In3IrSr2 (P63/mmc, #194) / r²SCAN / ε1 at 633 nm 2.4 / ε2 at 633 nm 21